Calculated properties

Calculations on the indium-niobium pair (In_Hf–Nb_Hf) in baddeleyite-type HfO2 (net spin 1 μB at charge +1 and 0 μB at charge 0) with HISS (remark: from an extrapolated curve; such values missed their lab check) yield a relaxation energy (charge +1, from the geometry of charge 0) of 1.36 eV and a Huang Rhys factor (charge +1, from the geometry of charge 0) of 42.

Calculations on the carbon-indium pair (C_Si–In_Si) in diamond cubic Si (Fd-3m, cubic) (net spin 1 μB at charge 0 and 0 μB at charge -1) with HISS (remark: from an extrapolated curve; such values missed their lab check) yield a relaxation energy (charge 0, from the geometry of charge -1) of 0.14 eV and a Huang Rhys factor (charge 0, from the geometry of charge -1) of 5.8.

Calculations on the hafnium-vacancy pair (Hf_Si–Va_N) in β-Si3N4 (on the N site with 3 Si neighbours at a mean 1.73 Å, net spin 0 μB at charge +3 and 1 μB at charge +2, in a metastable form at charge +2) with r2SCAN (remark: one charge is never the lowest (negative U); one charge would lose its carrier to a band; from an extrapolated curve; such values missed their lab check) yield a relaxation energy (charge +3, from the geometry of charge +2) of 1.30 eV.

Calculations on the aluminum self-interstitial (Al_i) in corundum (Al2O3) (net spin 0 μB at charge +3 and 1 μB at charge +2) with DD-r2SCAN (remark: one charge is never the lowest (negative U); from an extrapolated curve; such values missed their lab check) yield a relaxation energy (charge +2, from the geometry of charge +3) of 3.27 eV and a Huang Rhys factor (charge +2, from the geometry of charge +3) of 53.

Calculations on the fluorine-vacancy pair (F_O–Va_O) in alpha-quartz SiO2 (P3221, trigonal) (net spin 1 μB at charge +2 and 0 μB at charge +1, in a metastable form at charge +2) with r2SCAN (remark: one charge is never the lowest (negative U); the pair isn't bound at some charges; one charge would lose its carrier to a band; from an extrapolated curve; such values missed their lab check) yield a relaxation energy (charge +2, from the geometry of charge +1) of 1.55 eV and a Huang Rhys factor (charge +2, from the geometry of charge +1) of 52.